{"compound": "K2N2Cl", "space_group": "C2/m", "system": "(0 1 0)-oriented surface, 6.3 Å slab", "method": "r²SCAN", "calculated energy gap [eV]": 0.00}